According to PBEsol, wurtzite GaN:Ge with 18.8% cation-site substitution and 6.25% of cation sites vacant for charge compensation (fully relaxed, single Ga36Ge9N48 SQS) (remark: not checked against measurements) has a lattice constant a of 3.174 Å and a lattice constant c of 5.172 Å.

At the r2SCAN+rVV10 level, the reaction Si-N + H2O → Si-OH + H-N of one molecule with one Si-N bond in amorphous hydrogenated silicon carbonitride (a-SiCN:H) containing 39 at.% hydrogen (Si36N22C28H54 model) (attack at Si 4-fold coordinated by N, leaving N 3-fold coordinated by Si at 112° and 127° to the reacting bond, one 1.79 Å bond chosen for low product energy) (remark: this method missed its lab check on reaction energies; the glass is a bond-switching model) shows a reaction energy (from the free gas and the empty glass, negative if favourable) of -1.74 eV.

According to scalar-relativistic r2SCAN, an isolated pair of neutral Be and P atoms (lowest electronic state found) has a highest occupied orbital energy (0.07 Å apart) of -2.31 eV, a highest occupied orbital energy (0.1 Å apart) of -2.29 eV, a highest occupied orbital energy (0.125 Å apart) of -2.31 eV, a highest occupied orbital energy (0.15 Å apart) of -2.01 eV, a highest occupied orbital energy (0.2 Å apart) of -3.28 eV and a highest occupied orbital energy (0.25 Å apart) of -9.00 eV.

According to r2SCAN+rVV10, one N2 molecule in amorphous SiO2 of ordinary density, built by bond switching (at one cell's bottleneck, in a ring of 8 Si and 8 O atoms, centred 2.03 Å from the nearest atom of the undisturbed glass, closest contact N to O 2.52 Å) (remark: the glass is a bond-switching model; the top is approximate, as no saddle converged) has a length of the hop over the barrier of 6.2 Å, a largest net move of an atom of the glass in the hop over the barrier of 0.0 Å, a barrier of that single hop from its shallower side (at coarser settings) of 1.26 eV and a barrier of that single hop from its deeper side (at coarser settings) of 1.27 eV.

According to transition-state theory on ωB97M-V//PBE0-D3(BJ), the gas-phase reaction Sb(OMe)3 + H2O → Sb(OH)(OMe)2 + MeOH (remark: not checked against measurements; the barrier from the reactants' complex may be much higher) has a log10 of the rate per molecule in s⁻¹ under 100 Pa of the co-reactant (200 °C) of -2.5, a log10 of the rate per molecule in s⁻¹ under 100 Pa of the co-reactant (300 °C) of -1.7 and a log10 of the rate per molecule in s⁻¹ under 100 Pa of the co-reactant (400 °C) of -1.2.

According to r²SCAN, 3C-SiC (F-43m) with B on 3.12% of the Si sites (1.5×10²¹ cm⁻³) (periodic array of neutral dopants, at the undoped r2SCAN lattice, no spin-orbit coupling) (remark: not checked against measurements) has a band velocity relative to the undoped band's (corrected for the array's band folding, at the Fermi surface) of 1, a spectral weight kept by the unfolded band (at the Fermi surface) of 95 %, a share of the band on B (at the Fermi surface) of 1.8 % and a share of the band on the replaced atom before doping (at the Fermi surface) of 0.8 %.

At the LDA level, polar orthorhombic (Pca21) ZrO2 with Al on 3.12% of the cation sites, Sc on 3.12% of the cation sites and compensating vacancies on 1.56% of the O sites (stress-free, one quasi-random Zr30AlScO63 cell, single domain, axis 1 the long one and 3 along the polarization as counted from fluorite) (remark: not checked against measurements) shows a piezoelectric constant e33 of -1.49 C/m², a piezoelectric constant e31 of -0.73 C/m², a piezoelectric constant e32 of -1.50 C/m², a piezoelectric constant e15 of -0.14 C/m² and a piezoelectric constant e24 of 0.85 C/m².

According to r2SCAN+rVV10, a top Hf atom (originally bonded to 5 F and 1 O) carrying 1 H (the surface has 1 F fewer) on amorphous HfO2 (6.7 F nm⁻²) (1.19 nm^2 surface supercell) (remark: one patch of a glass that a learned potential made; the surface is metastable, as it has a lower form) has a Bader charge of the Hf atom of 2.73 e, an outward displacement of the Hf atom of -0.07 Å, a length of the Hf atom's shortest bond to the surface of 1.97 Å and a number of the Hf atom's remaining bonds to the surface of 4.

At the r2SCAN+rVV10 level, the etch step (*Si)2SiCl2 + HCl(g) → (*Si)SiCl3 + *SiH (HCl breaking the Si-Si back bond; once the site has reacted with 1 HCl) on Si(111), with one Cl on each top Si atom (1.15 nm² cell) (remark: includes the strain of a crowded layer) shows a length of the new Si-Cl bond in the product of 2.03 Å and a length of the new Si-H bond in the product of 1.48 Å.

At the r²SCAN level, the Lomer edge dislocation in AlP [F-43m] (Burgers vector 1/2⟨110⟩, line along ⟨110⟩, glide plane (001), core structure: 5/7 ring, dipole array with cores 19 Å apart) (remark: not checked against measurements; the crystal between the cell's cores is strongly sheared) shows a smallest bond angle (at the Al core) of 99 degrees, a largest bond angle (at the Al core) of 132 degrees, a lowest change in an atom's Voronoi volume from the bulk (at the Al core) of -10.2 % and a highest change in an atom's Voronoi volume from the bulk (at the Al core) of 23.5 %.

According to rev-vdW-DF2, the surface reaction Al(CH3CH(CH2)CH3)2F(ads) → Al(CH3CH(CH2)CH3)2(ads) + F(ads) on NiAl(110) with mixed Al/Ni termination (remark: this method missed its lab check; no saddle was found on the path; the top lies below the separated reactants or products) has an energy of the proposed path's top above the adsorbed reactant of 0.56 eV and an energy of the proposed path's top relative to the gas-phase reactant of -1.17 eV.

According to PBE0-D3(BJ)//ωB97X-D3(BJ), the gas-phase dissociative electron attachment e⁻ + Nb(NtBu)Br → Nb(NtBu)⁻ + Br (remark: not checked against measurements) has a thermochemical threshold energy at 0 K of 3.33 eV.

According to PW6B95-D3(BJ)//ωB97X-D3(BJ), the gas-phase protolysis CoCp(CO)2 + HCl → CoCl(CO)2 + CpH (remark: the same calculation in ωB97M-V missed its lab check on activation energies) has an activation enthalpy at 298 K (from separated reactants, singlet path) of 113.2 kJ/mol.

According to harmonic transition-state theory on r2SCAN+rVV10//rev-vdW-DF2, the dissociation of adsorbed CHC(CH)O into adsorbed CHC(C)O and H on Ru(10-15) (remark: the same calculation in rev-vdW-DF2 missed its lab check on barriers) has a log10 of the forward rate constant in s⁻¹ (200 °C) of 10.6, a log10 of the forward rate constant in s⁻¹ (300 °C) of 11.0, a log10 of the forward rate constant in s⁻¹ (400 °C) of 11.4 and a log10 of the backward rate constant in s⁻¹ (300 °C, per site at unit coverages) of 6.6.

According to RPBE//rev-vdW-DF2, a (211)-oriented surface of Rh [Fm-3m] (remark: not checked against measurements) has a surface energy of 2.11 J/m².

At the RPBE on rescaled r2SCAN geometries level, an unsupported nanowire of diameter 0.81 nm with its axis along [110], made of CoSi [P213] (periodic Co15Si15 cell of 30 atoms, current parallel to the wire, at 300 K) (remark: not checked against measurements) shows a ballistic conductance of 1.40 G₀, a ballistic conductance per cross-sectional area of 0.207 ×10¹⁵ S/m², a ratio to the bulk's ballistic conductance per area of 2.74, a ratio to the bulk's conductivity (at the same constant relaxation time) of 2.12 and a share of the ballistic conductance in the majority spin channel of 67 %.

At the r2SCAN + Boltzmann transport with electron-phonon scattering level, Ti6O [P-31m] (remark: this method missed its lab check) shows a phonon-limited resistivity at 295 K (along a) of 92.6 μΩ cm, a phonon-limited resistivity at 295 K (along c) of 41.2 μΩ cm, a phonon-limited resistivity at 295 K (from the conductivity's mean over directions) of 65.4 μΩ cm and an electron mean free path at 295 K, as ρλ over the phonon-limited resistivity of 2.82 nm.

At the PBE0-D3(BJ)//ωB97X-D3(BJ) level, the gas-phase dissociative electron attachment e⁻ + SeMe(CF3) → Se(CF3)⁻ + CH3 (remark: not checked against measurements) shows a thermochemical threshold energy at 0 K of -0.06 eV.

At the DD-PBE0 on HSE06 geometries level, the hydrogen-vacancy pair (H_i–v_Ga) in InGaZnO4 [P2/m] (Ga and Zn ordered in rows, charge -1, spin 1/2, about C1 symmetry, nucleus: Zn with 4 O at 1.91 to 2.00 Å, 2.3 Å from the atom with the most spin) (remark: this charge is never the stable one) shows a quadrupole coupling eQVzz/h of ⁶⁷Zn of -14.4 MHz and a net spin on the atom (in its Voronoi cell) of 0.018 electrons.

At the ωB97M-V/C-PCM//B3LYP-D4 level, the rupture of the Si–N linkage of the Si(NH2)2-NH moiety in a ring-shaped silicon nitride model cluster, Si(NH2)2NH(SiH2NH)3, by HF in water (explicit solvation by 3 further H2O, 1 mol dm⁻³ etchant, associative mechanism as an alternative to the lowest route found) (remark: this method missed its lab check; ωB97M-V's Si-N barriers are far below those from measured etch rates) shows a Gibbs energy barrier at 25 °C (largest rise from the reactants or any minimum reached first) of 62.0 kJ/mol.

At the r2SCAN-D4//ωB97X-D3(BJ) level, gaseous SiHMe3 (name: trimethylsilane) (remark: not checked against measurements) shows a vertical ionization energy of 10.28 eV and an adiabatic ionization energy of 9.39 eV.

According to r2SCAN with half a core hole, an O atom (neighbours Zn at 1.88 Å (which has 4 O), Zn at 1.95 Å (4 O), In at 2.12 Å (5 O)) in amorphous phase of In-Ga-Zn-O with 1:3:2 cation stoichiometry (melt-quench model no. 2, without defects, 1 eV smearing, energy calibration from the experimental ZnO peak position) (remark: not checked against measurements; a learned potential made the glass) has a peak cross-section of the O K-edge absorption (1st of 5 peaks) of 0.82 Mb, a peak cross-section of the O K-edge absorption (2nd of 5 peaks) of 0.76 Mb, a peak cross-section of the O K-edge absorption (3rd of 5 peaks) of 0.85 Mb, a peak cross-section of the O K-edge absorption (4th of 5 peaks) of 0.82 Mb and a peak cross-section of the O K-edge absorption (5th of 5 peaks) of 0.55 Mb.

According to scalar-relativistic ωB97M-V, the P + S system (two neutral atoms in free space) (zero of energy at infinitely separated atoms, lowest electronic state obtained) (remark: not checked against measurements) has an interaction energy (0.4 Å apart) of 1160.0 eV, an interaction energy (0.45 Å apart) of 841.7 eV, an interaction energy (0.5 Å apart) of 621.6 eV, an interaction energy (0.6 Å apart) of 361.0 eV, an interaction energy (0.7 Å apart) of 225.7 eV and an interaction energy (0.8 Å apart) of 149.0 eV.

At the r2SCAN+rVV10 level, interstitial Cl in γ-InSe [R3m] shows a distance from the Cl atom to its nearest neighbour, In (charge +1) of 2.50 Å.